DFT results

| Formula | Symmetry | System | Method | Result |
|---|---|---|---|---|
| orthorhombic Ga3PAsSb | Imm2, orthorhombic | - | hybrid DFT (HSE06) | computed Eg 1.06 eV |
| cubic NaCeOsH6 | F-43m, cubic | pressure: 8 GPa | DFT (PBEsol) | atomic volume 9.1 Å³/atom |
| rhombohedral IGZO | R3m, rhombohedral | -2% isotropic strain within the (0001) plane | DFT (r2SCAN) | atomic volume 11.5 Å³/atom |
| tetragonal ZrSnO4 | I41md, tetragonal | - | DFT (r2SCAN) | volumetric mass density 6.037 g cm⁻³; mean distance to the closest neighbouring atom 2.074 angstrom; unit-cell edge length a 6.814 angstrom; cell length c 6.492 angstrom; average distance from Sn to its 6 nearest neighbors 2.078 angstrom; average distance from Zr to its 6 nearest neighbors 2.104 angstrom |